Within DFT-PBE, L10 PdMn (space group P4/mmm) (remark: not the ground state) is found to have a frequency of the lowest Γ-point optical mode (negative values denote imaginary frequencies) of 184.2 cm^-1.

Within PET-OMat-S (machine-learned potential), hexagonal AuLi (space group P6_3/mmc) is found to have a frequency of the lowest Γ-point optical mode (negative values denote imaginary frequencies) of 79.79 cm^-1.